First-principles data

hexagonal Ag4InBi (space group P-6m2, No. 187) (under 8 GPa pressure) was studied in PBE, where its unit cell dimension a equals 4.820 Å, its lattice parameter c equals 5.858 Å, its volumetric mass density equals 10.64 g/cm3, its average nearest-neighbor distance equals 2.797 Å and its average distance from the Ag site to its first coordination shell equals 2.992 Å. Within rev-vdW-DF2, tetragonal PbZnO2 (space group P4mm, No. 99) (uniaxially strained by +2.4% along [110]) is found to have a unit cell dimension a of 4.052 Å, a lattice parameter c of 3.994 Å, a volumetric mass density of 7.716 g/cm3, an average nearest-neighbor distance of 2.134 Å, a shortest O–X distance (X in the first shell) of 2.049 Å and a maximum first-shell bond length around oxygen of 2.049 Å.